Simulation summary

Q: What does PBE+U give for VTiO4 [Cmmm] (ε_biax = -0.8% in the (100) plane) (remark: doubtful: the run may have ended in a false, metastable or unconverged electronic or spin state)?
A: The density of states within about 0.2 eV of the Fermi level is 0.366 states/eV per atom, the spin polarisation near the Fermi level is 100 % and the largest spin moment on one atom is 1.022 μB.